Simulation summary

Zr3GeS2Se6 in P1, triclinic by LDA (remark: doubtful: it includes the strain energy of another functional's geometry) -> ΔE_mix vs. P-1 Zr2SSe3 and P-1 Ge2SSe3 49.52 meV per atom